DFT-LDA run on cubic CuAl intermetallic (space group #221), keeping the NiAl lattice finished: electronic DOS in a window of about ±0.2 eV centered on the Fermi energy = 0.274 states/eV per atom, ⟨vF⟩ = 8.969 10⁵ m/s
DFT (PBE) run on monoclinic Co₂SSb₂O (space group #6), (010) in-plane biaxial strain of +0.75% (remark: doubtful) finished: electronic DOS in a window of about ±0.2 eV centered on the Fermi energy = 0.240 states/eV per atom
DFT (PBE) run on Ni3Au3Sn2 (space group Pm) finished: electronic DOS in a window of about ±0.2 eV centered on the Fermi energy = 0.551 states/eV per atom
DFT (PBEsol) run on AlTiCN (space group P4/mmm), on the lattice of VTiCN finished: electronic DOS in a window of about ±0.2 eV centered on the Fermi energy = 0.060 states/eV per atom
DFT (PBEsol) run on hcp Cu finished: electronic DOS in a window of about ±0.2 eV centered on the Fermi energy = 0.325 states/eV per atom, ⟨vF⟩ = 9.611 10⁵ m/s
DFT-LDA run on Hf2ZrC3 (space group I4/mmm) finished: electronic DOS in a window of about ±0.2 eV centered on the Fermi energy = 0.141 states/eV per atom
r2SCAN meta-GGA run on orthorhombic WNbCAs (space group #51) finished: electronic DOS in a window of about ±0.2 eV centered on the Fermi energy = 0.505 states/eV per atom
DFT-LDA run on KFe2Se2 (space group I4/mmm), at 1.5 GPa (remark: doubtful) finished: electronic DOS in a window of about ±0.2 eV centered on the Fermi energy = 0.520 states/eV per atom
revPBE run on platinum telluride (Pt₃Te₂), two-dimensional (2D) nanosheet, -1% in-plane biaxial strain (remark: doubtful) finished: electronic DOS in a window of about ±0.2 eV centered on the Fermi energy = 0.345 states/eV per atom
DFT (PBE) run on YHF (space group F-43m), at 12 GPa finished: electronic DOS in a window of about ±0.2 eV centered on the Fermi energy = 0.377 states/eV per atom, ⟨vF⟩ = 4.669 10⁵ m/s
r²SCAN+rVV10 run on hexagonal niobium molybdenum sulfide (NbMoS₄) (space group #187) finished: electronic DOS in a window of about ±0.2 eV centered on the Fermi energy = 0.425 states/eV per atom
r2SCAN meta-GGA run on orthorhombic iron cobalt boride (FeCoB₂) (space group #38) finished: electronic DOS in a window of about ±0.2 eV centered on the Fermi energy = 0.545 states/eV per atom, ⟨vF⟩ = 2.213 10⁵ m/s, spin polarization near EF = -29.74 %, maximum site-projected spin moment = 1.518 Bohr magnetons
r2SCAN meta-GGA run on SnSi4C2Ge3 (space group R3m) finished: electronic DOS in a window of about ±0.2 eV centered on the Fermi energy = 0.232 states/eV per atom
r²SCAN+SOC run on MoSiC2 (space group P3m1), +1% biaxial strain in the (10-10) plane (remark: doubtful: the average over energy may be far from the value at the Fermi level itself, and can even change the other way) finished: electronic DOS in a window of about ±0.2 eV centered on the Fermi energy = 0.281 states/eV per atom
r2SCAN meta-GGA run on α-Ta2C (space group P-3m1), -1.5% biaxial strain in the (0001) plane (remark: doubtful: the k-mesh, or the interpolation on it, may be too coarse) finished: electronic DOS in a window of about ±0.2 eV centered on the Fermi energy = 0.220 states/eV per atom, ⟨vF⟩ = 4.457 10⁵ m/s
DFT (PBEsol) run on hexagonal Sn (space group #194), (112̄0) in-plane biaxial strain of +0.8% finished: electronic DOS in a window of about ±0.2 eV centered on the Fermi energy = 0.051 states/eV per atom, E_strain = 1.180 meV atom⁻¹, mean biaxial stress (tension positive) = 0.644 GPa
optB88-vdW run on monoclinic RbYAl₈ intermetallic (space group #12), (010) in-plane biaxial strain of +1.5% finished: electronic DOS in a window of about ±0.2 eV centered on the Fermi energy = 0.274 states/eV per atom
DFT (PBE) run on SnNiPF (space group P4/mmm), at 8 GPa finished: electronic DOS in a window of about ±0.2 eV centered on the Fermi energy = 0.894 states/eV per atom, ⟨vF⟩ = 2.564 10⁵ m/s, spin polarization near EF = -77.73 %, maximum site-projected spin moment = 0.651 Bohr magnetons
DFT (PBE) run on rhombohedral ZnCdSeTe (space group #160) finished: electronic DOS in a window of about ±0.2 eV centered on the Fermi energy = 0.324 states/eV per atom, ⟨vF⟩ = 5.322 10⁵ m/s
DFT (PBE) run on rhombohedral hafnium zirconium niobium nitride (HfZr₂Nb₂N₅) (space group #160), (0001) in-plane biaxial strain of -1.6% finished: electronic DOS in a window of about ±0.2 eV centered on the Fermi energy = 0.344 states/eV per atom, mean biaxial stress (tension positive) = -7.161 GPa
DFT (PBE) run on Ni3Al4 (space group C2/m), -1.6% uniaxial strain along [100] finished: electronic DOS in a window of about ±0.2 eV centered on the Fermi energy = 0.486 states/eV per atom
DFT (PBE) run on orthorhombic ruthenium niobium oxide (RuNbO₄) (space group #65), (001) in-plane biaxial strain of +2.4% finished: electronic DOS in a window of about ±0.2 eV centered on the Fermi energy = 0.514 states/eV per atom, spin polarization near EF = -42.55 %, maximum site-projected spin moment = 0.870 Bohr magnetons, E_strain = 12.70 meV atom⁻¹, mean biaxial stress (tension positive) = 7.616 GPa
rSCAN run on orthorhombic nickel hafnium zirconium silicide (Ni₄HfZrSi₄) (space group #65) finished: electronic DOS in a window of about ±0.2 eV centered on the Fermi energy = 0.497 states/eV per atom
r²SCAN+rVV10 run on tetragonal ScNbSn₄ intermetallic (space group #97) finished: electronic DOS in a window of about ±0.2 eV centered on the Fermi energy = 0.649 states/eV per atom
DFT (PBE) run on Mn6IrNiN2 (space group P4/mmm), at 5 GPa finished: electronic DOS in a window of about ±0.2 eV centered on the Fermi energy = 1.126 states/eV per atom
r²SCAN+rVV10 run on NiAl2 (space group I4/mmm) finished: electronic DOS in a window of about ±0.2 eV centered on the Fermi energy = 0.253 states/eV per atom, ⟨vF⟩ = 7.952 10⁵ m/s
DFT (PBEsol) run on hcp Fe (space group P63/mmc), +3% uniaxial strain along [11-20] (remark: doubtful) finished: electronic DOS in a window of about ±0.2 eV centered on the Fermi energy = 1.266 states/eV per atom, ⟨vF⟩ = 3.536 10⁵ m/s
PW91 run on hexagonal Au₂MgInSn intermetallic (space group #187) finished: electronic DOS in a window of about ±0.2 eV centered on the Fermi energy = 0.356 states/eV per atom
PW91 run on hexagonal WY₂N₂O₂ (space group #187), 2.5 GPa finished: electronic DOS in a window of about ±0.2 eV centered on the Fermi energy = 0.357 states/eV per atom
r2SCAN meta-GGA run on tetragonal niobium oxide (NbO₂) (space group #141) finished: electronic DOS in a window of about ±0.2 eV centered on the Fermi energy = 0.246 states/eV per atom
TPSS run on tetragonal Na₂Mg₅Sn₃ intermetallic (space group #139), +2.25% biaxial (001) strain at constant perpendicular cell length finished: electronic DOS in a window of about ±0.2 eV centered on the Fermi energy = 0.312 states/eV per atom
DFT (PBE) run on tetragonal MgBaAsCl (space group #129) finished: electronic DOS in a window of about ±0.2 eV centered on the Fermi energy = 0.159 states/eV per atom